{"compound": "Ra2SrF6", "space_group": "P-62m", "method": "hybrid DFT (HSE06)", "calculated band-gap energy [eV]": 8.05}
{"compound": "Mg2Pd5Ga3", "space_group": "R-3m", "method": "DFT (PBEsol)", "mass density [g/cm^3]": 8.95, "electronic DOS g(EF) [per eV per atom]": 0.39}
{"compound": "hexagonal Sc2InN", "space_group": "P6_3/mmc, no. 194", "method": "r²SCAN+rVV10, for the best-conducting or the mean polarisation", "lowest plasmon energy ħω_p (highest-conductivity or averaged polarization) [eV]": 13.04}
{"compound": "cubic YbPd3B", "space_group": "Pm-3m, no. 221", "method": "DFT (r2SCAN)", "maximum magnetic moment on an individual atom [μB]": 0.36, "saturation magnetization [T]": 0.00, "abs(P(EF)) [%]": 0.0, "magnetic energy difference ΔE = E_other − EFM (lowest-energy other order) [meV per magnetic atom]": -19}
{"compound": "L12 TiCo3", "space_group": "Pm-3m", "method": "r²SCAN, from the Fermi surface", "⟨ωp⟩ [eV]": 4.67}
{"compound": "Sr2AgReO6", "space_group": "P21/c", "system": "temperature: 300", "method": "Boltzmann equation in PET-OMAD, on a structure that the potential relaxed and DFT didn't", "relative weight of the Wigner coherence term in κ_lat at room temperature (BTE with an ML interatomic potential) [%]": 23, "MLIP-BTE ratio of four-phonon to total scattering for heat-conducting modes at room temperature [%]": 10, "mean free path above which phonons carry half of the heat at room temperature (Boltzmann transport, machine-learned potential) [nm]": 10.0}
{"compound": "orthorhombic RbCuO", "space_group": "Cmcm, no. 63", "method": "hybrid DFT (HSE06)", "calculated band-gap energy [eV]": 2.33}
{"compound": "CrB-type niobium monoboride", "space_group": "Cmcm, no. 63", "method": "DFT (PBEsol)", "Allen–Dynes logarithmic average frequency [meV]": 35.4, "λ⟨ω²⟩ [meV²]": 446}
{"compound": "ThNI", "space_group": "P4/nmm", "method": "r²SCAN+D4", "minimum splitting between the top two valence bands near the VBM [eV]": 0.00, "lowest hole effective mass in any crystal direction [m_0]": 0.89, "hole effective mass in the heaviest direction [m_0]": 9.18, "VB1–VB2 splitting at the VBM [eV]": 0.73, "avg. intralayer hole eff. mass [m_0]": 0.89}
{"compound": "hexagonal BaMo3Te3", "space_group": "P6_3/m, no. 176", "system": "compare: mixture", "method": "DFT (PBE)", "volume per atom (PBE) [Å³ per atom]": 26.51, "energy of formation calculated with the PBE functional [eV per atom]": -0.595}
{"compound": "tetragonal MnPd2H", "space_group": "I-4m2, no. 119", "method": "DFT (r2SCAN)", "atomic volume [Å³ per atom]": 12.1}
{"compound": "triclinic Zr3Po3Cl14", "space_group": "P1, no. 1", "method": "HSE06+D3", "enthalpy of formation [eV per atom]": -1.57}